compound, symmetry, system, functional, remark, substitution energy E_sub [eV]
tetragonal Au3Ga4La2Zn, #115, "aluminum substitutional on gallium (AlGa) (site 1 of 3), 1 in 16", SOGGA, doubtful: it includes the strain energy of another functional's geometry, -0.1
monoclinic As3In4P, #6, "sulfur substitutional on phosphorus (SP), 1 in 4", HSE06, doubtful: it includes the strain energy of another functional's geometry, 0.4
orthorhombic Cd4STe3, #25, "chlorine substitutional on sulfur (ClS), 1 in 4", HSE06, -, 0.7
Bi-I, -, "substitutional rhodium dopant (RhBi), 1 in 32", r2SCAN+SOC, doubtful: it includes the strain energy of another functional's geometry, 1.4
HfTi3Al2C2, P3m1, "Mg substituting for Ti (site 3 of 3), 1 in 12", r2SCAN, -, 2.4
tetragonal AuPtRhTi, #119, "lithium substitutional on gold (LiAu), 1 in 8", PBEsol, -, -0.2
KInH, R-3m, "Ba substituting for K, 1 in 8", SCAN, doubtful: it includes the strain energy of another functional's geometry, -0.3
tetragonal Ba3Rh4Sn4, #121, "gallium substitutional on tin (GaSn), 1 in 12", r2SCAN+D3(BJ), -, 0.3
Ag2HgSiS4, Pmn21, "Cu substituting for Hg, 1 in 4", SevenNet-0+D3(BJ) (machine-learned potential), -, 0.0
β-GaSe, -, "ruthenium substitutional on gallium (RuGa), 1 in 16", HSE06+D3(BJ), doubtful: it includes the strain energy of another functional's geometry, 2.7
cubic CaCdF6Rb2, #225, "mercury substitutional on cadmium (HgCd), 1 in 4", rMS-RPBEl, doubtful: it includes the strain energy of another functional's geometry, 2.5
InGaSTe, P-6m2, "P substituting for Te, 1 in 8", r2SCAN+rVV10, -, 0.8